Computed values

B3PW91 gives SiGe₇ in P4̄m2 (pressurized to 3 GPa) a calculated smallest direct gap of 1.499 eV.